amorphous InGaO_x (In/Ga = 2/1), Ga atom (bonded to 6 O at 1.90 to 2.21 Å), non-defective cell, melt-quench realization 6 by HSE06 on r2SCAN geometries (remark: such values missed their lab check; a learned potential made the glass) => ⁷¹Ga quadrupole coupling constant (C_Q) 16.9 MHz
amorphous In-Ga-Zn oxide (In:Ga:Zn = 3:2:1), Ga atom (bonded to 5 O; to 4 O without the defect; 3.93 Å from the defect) at an O vacancy (charge 0; the missing O was bonded to 3 In and 1 Ga; nearest metals In at 1.9 Å, In at 2.1 Å, In at 2.4 Å, Ga at 2.4 Å and Ga at 3.7 Å) by HSE06 on r2SCAN geometries (remark: such values missed their lab check; a learned potential made the glass; it may ionize in a larger cell) => ⁷¹Ga quadrupole coupling constant (C_Q) -8.2 MHz
amorphous indium gallium zinc oxide with an atomic ratio of In:Ga:Zn = 1:4:1, Ga atom (bonded to 4 O at 1.83 to 1.89 Å) (the lower in coupling of 2 such), non-defective cell, melt-quench realization 4 by HSE06 on r2SCAN geometries (remark: such values missed their lab check; a learned potential made the glass) => ⁷¹Ga quadrupole coupling constant (C_Q) 12.4 MHz
amorphous Ga2O3, Ga atom (bonded to 4 O; to 5 O without the defect; 2.33 Å from the defect) at an O vacancy (charge 0; the missing O was bonded to 3 Ga; nearest metals Ga at 1.4 Å, Ga at 1.7 Å, Ga at 2.3 Å, Ga at 3.0 Å and Ga at 3.6 Å) by DFT (r2SCAN) (remark: such values missed their lab check; a learned potential made the glass) => ⁷¹Ga quadrupole coupling constant (C_Q) 14.1 MHz, asymmetry parameter of the nuclear quadrupole interaction 0.84
amorphous In-Ga-Zn oxide (In:Ga:Zn = 1:2:1), Ga atom (bonded to 5 O; 3.25 Å from the defect) at interstitial H (charge -1; as H on metal; nearest metals Ga at 1.6 Å, Zn at 2.2 Å, Zn at 2.6 Å, Ga at 3.1 Å and Ga at 3.2 Å) by LAK on r2SCAN geometries (remark: such values missed their lab check; a learned potential made the glass; usually not the lowest form at this charge; includes a lasting rearrangement of the glass) => ⁷¹Ga quadrupole coupling constant (C_Q) 12.7 MHz
amorphous GaZnO_x (Ga/Zn = 1/2), Ga atom (bonded to 4 O; 3.94 Å from the defect) at interstitial H (charge +1; as a hydroxyl; nearest metals Ga at 2.4 Å, Zn at 2.5 Å, Zn at 2.5 Å, Zn at 2.7 Å and Zn at 2.7 Å) by HSE06 on r2SCAN geometries (remark: such values missed their lab check; a learned potential made the glass; includes a lasting rearrangement of the glass) => ⁷¹Ga quadrupole coupling constant (C_Q) 17.5 MHz
amorphous GaZnO_x (Ga/Zn = 5/1), Ga atom (bonded to 4 O; 2.71 Å from the defect) at an O vacancy (charge +2; the missing O was bonded to 3 Ga; nearest metals Ga at 2.0 Å, Ga at 2.1 Å, Ga at 2.7 Å, Ga at 2.7 Å and Zn at 3.2 Å) by DFT (r2SCAN) (remark: such values missed their lab check; a learned potential made the glass) => ⁷¹Ga quadrupole coupling constant (C_Q) -27.0 MHz, asymmetry parameter of the nuclear quadrupole interaction 0.23
amorphous GaZnO_x (Ga/Zn = 1/1), Ga atom (bonded to 4 O at 1.84 to 1.88 Å), non-defective cell, melt-quench realization 5 by HSE06 on r2SCAN geometries (remark: such values missed their lab check; a learned potential made the glass) => ⁷¹Ga quadrupole coupling constant (C_Q) 18.2 MHz